Computed values

formula; symmetry; system; theory; result
ordered Cd0.5Zn0.5S0.5Se0.5; Cm; +1.5% isotropic strain within the (010) plane; DFT-PBE; "distance from cadmium to the furthest atom in its first coordination sphere 2.700 Å; (010) out-of-plane strain -1.306 %"
Cd3Mg4O7; Imm2; -0.5% uniaxial strain along [010]; DFT-r2SCAN; "distance from cadmium to the furthest atom in its first coordination sphere 2.221 Å; average transverse strain 0.177 %"
ordered Cd0.5Zn0.5O; Pmc21; +0.75% isotropic strain within the (010) plane; DFT-PBEsol; "distance from cadmium to the furthest atom in its first coordination sphere 2.221 Å; (010) out-of-plane strain -0.965 %"
ordered CdS0.25Se0.25Te0.5; Pm; under 2 GPa pressure; DFT-PBE; "distance from cadmium to the furthest atom in its first coordination sphere 2.822 Å; volume strain εV -4.313 %"